Computed values

Q: What does DFT-PBEsol give for tetragonal cobalt gallium germanide CoGaGe (space group P4/nmm) (-2.4% (001) biaxial strain)?
A: The average in-plane stress (tensile positive) is -6.482 GPa.

Q: What does r2SCAN+rVV10 give for monoclinic magnesium manganese chloride MgMnCl4 (space group P2/m)?
A: The formation enthalpy is -1.9 eV/atom.

Task: estimate the r2SCAN+rVV10 result for cubic carbon disulphide (space group Pa-3).
Answer: effective mass of electrons 2.02 m₀

Task: estimate the DFT-r2SCAN result for orthorhombic copper cadmium zirconium telluride Cu2CdZrTe4 (space group Aem2) (remark: doubtful: the cell is unstable against strain in DFT).
Answer: bulk modulus B 46 GPa